Ga at the symmetric [12̄10] tilt grain boundary with (101̄1) boundary plane in hcp Ru, substituting on the most open Ru site, one solute atom per 0.66 nm²; r2SCAN (remark: this method missed its lab check); E_seg vs. substitutional solute in bulk Ru (E_seg < 0: segregation favored) -0.03 eV